DFT (PBE) run on monoclinic ordered Ge₀.₉₃₇₅Si₀.₀₆₂₅ (Pm, no. 6), P at the Ge position (P_{Ge}) (site 7 of 15), P doping level: 3.33% finished: a-axis length = 7.046 Å, unit-cell parameter b = 4.070 Å, lattice constant c = 13.22 Å, avg. dopant–NN distance (4 neighbors) = 2.474 Å, per-atom volume change ΔV/V_0 = -0.107 %
EAM (force field) run on orthorhombic Mo1 Ta2 (001) surface (Fmmm, no. 69), 20.4 Å slab finished: surface formation energy = 2.13 J/m²
revTPSS run on cubic Au1 Ge1 Li2 (F4̄3m, no. 216), Ga at the Au position (Ga_{Au}), substituted fraction x = 1/8 (remark: doubtful: the k-mesh, or the interpolation on it, may be too coarse) finished: average DOS within approximately ±0.4 eV of the Fermi level = 0.215 states/eV per atom
DFT (PBEsol) run on hexagonal ordered CuSe₀.₂₅Te₀.₇₅ (P6̄m2, no. 187), P at the Te position (P_{Te}) (site 1 of 2), substituted fraction x = 1/12 finished: ΔE_sub = 0.27 eV